Calculated properties

compound  system  method  remark  result
a free-standing (-111) film of 8 cation layers cut from monoclinic (P21/c) HfO2  bare  r2SCAN+rVV10  not checked against measurements  average bond distance in metal layer 1 counting inward from the surface (mean of top and bottom) 2.106 Å; average bond distance in metal layer 2 counting inward from the surface (mean of top and bottom) 2.125 Å; average bond distance in metal layer 3 counting inward from the surface (mean of top and bottom) 2.124 Å; average bond distance in metal layer 4 counting inward from the surface (mean of top and bottom) 2.125 Å
polar o-phase (Pca21) Hf0.5Zr0.5O2 (101) film with 4 layers of metal ions and vacuum on both sides  polar axis c, Hf and Zr in alternate planes, with 3 H2O taken up on each face and 1 × (H⁺ taken off on the positive face and H⁺ added on the negative face) per 37 Å² cell  r2SCAN+rVV10  not checked against measurements  layer-averaged bond length for cation layer 1 (layer 1 at the positive polar face) 2.100 Å; layer-averaged bond length for cation layer 2 (layer 1 at the positive polar face) 2.162 Å; layer-averaged bond length for cation layer 3 (layer 1 at the positive polar face) 2.143 Å; layer-averaged bond length for cation layer 4 (layer 1 at the positive polar face) 2.140 Å
unsupported 8-cation-layer ZrO2 (001) slab cleaved from the tetragonal P42/nmc phase  indexed on a 3.6 × 3.6 × 5.2 Å cell, in-plane lattice relaxed, with areas as cut, bare  r2SCAN+rVV10  not checked against measurements; the film left that phase as it relaxed, and what it became depends on the search  average bond distance in metal layer 1 counting inward from the surface (mean of top and bottom) 2.074 Å; average bond distance in metal layer 2 counting inward from the surface (mean of top and bottom) 2.126 Å; average bond distance in metal layer 3 counting inward from the surface (mean of top and bottom) 2.141 Å; average bond distance in metal layer 4 counting inward from the surface (mean of top and bottom) 2.140 Å